Simulation summary

WMoGe2 (space group P-6m2) / DFT-r2SCAN / volume 15.8 Å³/atom